Calculated properties

monoclinic ScAlNa2TeSe3 in C2/m was studied in B3PW91 (remark: doubtful: it includes the strain energy of another functional's geometry), where its formation energy referenced to the P2/m phases of Na2AlScTe4 and Na2AlScSe4 equals 24.18 meV per atom.